Computed values

1. MgZrNi2 (P4/mmm): HSE06 compression modulus 92 GPa